Formula, Symmetry, Case, Method, Remark, Substitution energy [eV]
LiLa2FeO6, R-3, "Ca substituting for La, 1 in 8", PBEsol, not the ground state, 3.65
Sc5Sb3S, P-31m, "P_S, sublattice concentration 1/6", HSE06, -, 1.11
MgLaSn2, I-42m, "Y substituting for La (12-fold site), 1 in 8", SevenNet-l3i5 (machine-learned potential), -, 0.25
Ti6CSb, R-3, "Ge substituting for Sb, 1 in 4", PET-OMat-S (machine-learned potential), -, 0.01
Ti4Co7Ge6, Im-3m, "Ga substituting for Ge, 1 in 12", SG4, doubtful: it includes the strain energy of another functional's geometry, 0.32
pyrite-type GeN2, Pa-3, "C substituting for N, 1 in 16", SCAN, doubtful: it includes the strain energy of another functional's geometry, 1.58
tetragonal WCaO4, -, "Sc_W, sublattice concentration 1/8", HSE06, -, 5.03
Ga2BaO4, Ama2, "Zn_Ga, sublattice concentration 1/12", HSE06, doubtful: it includes the strain energy of another functional's geometry, 3.89